Simulation summary

We ran HSE06 on Ru_{Mo} in 2H-MoS2 (remark: less sure for a partly filled d or f shell; a lower state may be missing) and found that its trap level Et − Ev (0/-1) is 1.21 eV and its trap depth Ec − Et (0/-1) is 0.24 eV. When Se_{O} in baddeleyite-type HfO2 (at the O site with 3 Hf neighbors (average distance 2.08 Å), spin moment 1 μB in the +1 charge state and 0 μB in the 0 charge state) is calculated with r²SCAN (remark: it has rearranged away from the named sites; one charge is never the lowest (negative U); this method missed its lab check), the trap level Et − Ev (+1/0) is 1.30 eV and the trap depth Ec − Et (+1/0) is 3.29 eV. We ran DD-RSH-CAM on Fe on B's site in h-BN [P63/mmc] (remark: less sure for a partly filled d or f shell; this method missed its lab check) and found that its trap level Et − Ev (+1/0) is 0.96 eV, its trap depth Ec − Et (+1/0) is 5.77 eV, its trap level Et − Ev (0/-1) is 4.71 eV, its trap depth Ec − Et (0/-1) is 2.02 eV, its trap level Et − Ev (-1/-2) is 6.40 eV and its trap depth Ec − Et (-1/-2) is 0.33 eV. When Cl on S's site in 2H-WS2 [P63/mmc] is calculated with r²SCAN+rVV10 with HSE06 band edges (remark: a charge may not be stable; this method missed its lab check), the trap level Et − Ev (0/-1) is 1.53 eV and the trap depth Ec − Et (0/-1) is 0.05 eV. We ran DD-RSH-CAM on Ru_{Ga} in GaN (remark: less sure for a partly filled d or f shell; a lower state may be missing) and found that its trap level Et − Ev (+2/+1) is 0.75 eV and its trap depth Ec − Et (+2/+1) is 2.88 eV. We ran HSE06 on Y_{i} in Si (ground-state structure at each charge state q) (remark: the spin is unsure) and found that its trap level Et − Ev (+2/+1) is 0.61 eV, its ∂(ε(+2/+1) − E_VBM)/∂P is -16 meV/GPa and its pressure coefficient of EC − ε(+2/+1) is -2 meV/GPa. When Li_{Zr} in monoclinic ZrO2 [P21/c, monoclinic] (net magnetization 1 μB (q = -2), 0 μB (q = -3)) is calculated with r²SCAN (remark: one charge is never the lowest (negative U); this method missed its lab check), the trap level Et − Ev (-2/-3) is 0.61 eV and the trap depth Ec − Et (-2/-3) is 3.54 eV. When Ga_{Si} in beta-Si3N4 is calculated with DD-RSH-CAM (remark: this method missed its lab check), the trap level Et − Ev (0/-1) is 1.38 eV and the trap depth Ec − Et (0/-1) is 5.50 eV. When Y_Mo in free-standing monolayer 2H-MoTe2 is calculated with r²SCAN+rVV10 + SOC (remark: such values missed their lab check), the trap level Et − Ev (0/-1) is 0.46 eV, the trap depth Ec − Et (0/-1) is 0.57 eV, the ε(0/-1) − E_vac is -4.48 eV, the trap level Et − Ev (-1/-2) is 1.12 eV, the trap depth Ec − Et (-1/-2) is -0.08 eV and the ε(-1/-2) − E_vac is -3.83 eV. When Pt on Ta's site in B-Ta2O5 [C2/c] is calculated with r²SCAN with HSE06 band edges (remark: spin-orbit coupling matters here, and is left out; less sure for a partly filled d or f shell; a charge may not be stable; the host's gap is unsure), the trap level Et − Ev (-2/-3) is 3.84 eV and the trap depth Ec − Et (-2/-3) is 0.90 eV. We ran HSE06 on an adatom of Se on free-standing monolayer WSe2 (2H) under 2% biaxial compression (remark: such values missed their lab check) and found that its trap level Et − Ev (0/-1) is 2.19 eV, its trap depth Ec − Et (0/-1) is -0.04 eV and its ε(0/-1) − E_vac is -3.21 eV. When P_{O} in low quartz (SiO2) (ground-state structure at each charge state q) is calculated with DD-r²SCAN (remark: not checked against measurements), the trap level Et − Ev (0/-1) is 6.76 eV, the ∂(ε(0/-1) − E_VBM)/∂P is 30 meV/GPa and the pressure coefficient of EC − ε(0/-1) is 99 meV/GPa. When Sr on Si's site in 4H-SiC [P63mc] (on the 2a site with 4 C neighbours at a mean 1.88 Å) is calculated with r²SCAN with HSE06 band edges (remark: the host's gap may be too narrow), the trap level Et − Ev (+2/+1) is 0.48 eV, the trap depth Ec − Et (+2/+1) is 2.66 eV, the trap level Et − Ev (+1/0) is 1.00 eV, the trap depth Ec − Et (+1/0) is 2.14 eV, the trap level Et − Ev (0/-1) is 1.44 eV and the trap depth Ec − Et (0/-1) is 1.70 eV. When amorphous InGaZnO4 (quenching rate = 3 K/ps) with one O atom replaced by N (where the host O had one 1.98 Å bond to Zn and three bonds to In of 2.15, 2.17 and 2.19 Å) is calculated with HSE06 (remark: a learned potential made the glass; not checked against measurements, and a related check on crystals missed; one site in one model), the trap level Et − Ev (+1/-1) is 1.67 eV. We ran DD-RSH-CAM on Mo_{i} in hafnon (HfSiO4) (remark: a lower state may be missing; less sure for a partly filled d or f shell; this method missed its lab check) and found that its trap level Et − Ev (+1/0) is 6.29 eV, its trap depth Ec − Et (+1/0) is 2.58 eV, its trap level Et − Ev (0/-2) is 6.93 eV, its trap depth Ec − Et (0/-2) is 1.93 eV, its trap level Et − Ev (-2/-4) is 7.61 eV and its trap depth Ec − Et (-2/-4) is 1.26 eV. When S_{O} in alpha-Ga2O3 [R-3c, rhombohedral] is calculated with r²SCAN with HSE06 band edges (remark: an unsure finite-size correction; the host's gap may be too narrow), the trap level Et − Ev (+6/+5) is 1.10 eV and the trap depth Ec − Et (+6/+5) is 3.54 eV.